Computed values

- Al4Ga3Ag2TlSe12 (P21, no. 4), temperature: 300: r2SCAN Γ_4ph/Γ_total of heat-carrying phonons at 300 K (r2SCAN, BTE) 14.0 %, Λ at κ_cum/κL = 0.5 (r2SCAN phonon BTE, 300 K) 51.0 nm
- Ta2YO5N (011) surface (Pc, no. 7): r2SCAN γ_surf 1.5 J/m^2
- Sc5ZnN6 (R3m, no. 160): r2SCAN theoretical band gap 0.0 eV
- Cs2HgCd3Te5 (P-1): r2SCAN mean atomic volume 41 Å³ per atom